Calculated properties

crystal; symmetry; method; hydrostatic pressure coefficient of the energy gap [meV/GPa]; calculated dE_g/d ln V [eV]; calculated volume deformation potential of the minimum direct band gap [eV]; hydrostatic bulk modulus [GPa]
Br6SrTh; Pmma, No. 51; r2SCAN+rVV10; 38.7; -1.02; -0.70; 26.2